Computed values

Formula, Method, Remark, Adsorbate binding energy (negative = attractive) [eV]
H₂ on Co/Si-terminated CoSi(100), optB88-vdW//rev-vdW-DF2, the same calculation in rev-vdW-DF2 missed its lab check, -0.59